Computed values

Crystal	Symmetry	Method	Calculated band-gap energy [eV]
ordered K0.5Li0.5NbO2	R-3m, rhombohedral	DFT-r2SCAN	1.81
Sr5O9As2	P1, triclinic	HSEsol	4.25